DFT results

Formula & Symmetry & Case & Theory & Surface energy [J/m²] \\
\hline
SnF$_{2}$ & Fm-3m & (111) slab, 10.0 Å thick film & DFT-PBEsol & 0.15 \\